Calculated properties

With r2SCAN molecular dynamics, we obtain for the recoil ejection of HfCl from the surface of initially bare monoclinic HfO2(-111), then modified (added HCl: 0.8 per nm²) (kick along the outward normal to the group HfCl as a whole with ligands that it shared with its neighbours, which has 6 Hf-O and 2 Cl-Hf bonds to the surface and whose Hf lies 1.82 Å below the highest atom, 1.31 nm² cell at 0 K, one trajectory after a recoil of 22.91 eV, the departing fragment being the kicked atoms with any ligands that hung on them, less any that have broken away) a force pulling the departing fragment back (at 11.8 fs) of 6.53 eV/Å, a force pulling the departing fragment back (at 23.8 fs) of 6.73 eV/Å, a force pulling the departing fragment back (at 37.3 fs) of 6.22 eV/Å, a force pulling the departing fragment back (at 52.3 fs) of 5.07 eV/Å, a force pulling the departing fragment back (at 68.8 fs) of 6.25 eV/Å and a force pulling the departing fragment back (at 88.3 fs) of 3.54 eV/Å. Calculations on the recoil ejection of Cl from the surface of H-covered Si(110) (one H on each first-layer Si) after incorporating 3.2 HCl units per nm² of surface (kick along the outward normal to the Cl atom, which has 1 Cl-Si bond to the surface and is outermost, 1.25 nm² cell at 0 K, one trajectory after a recoil of 5.304 eV, the departing fragment being the kicked atoms with any ligands that hung on them, less any that have broken away) with r2SCAN molecular dynamics yield a force pulling the departing fragment back (at 9.88 fs) of 2.33 eV/Å, a force pulling the departing fragment back (at 21.43 fs) of 2.56 eV/Å, a force pulling the departing fragment back (at 34.54 fs) of 2.38 eV/Å, a force pulling the departing fragment back (at 52.14 fs) of 2.25 eV/Å, a force pulling the departing fragment back (at 159.94 fs) of 1.12 eV/Å and a force pulling the departing fragment back (at 222.37 fs) of 2.72 eV/Å.